crystal; space group; case; functional; near-Fermi-level density of states (DOS, window half-width ≈ 0.4 eV) [states/eV per atom]
Ga6NiCa; P4/mmm; neutral gallium vacancy (5-fold site), 32-atom cell; HSE06; 0.253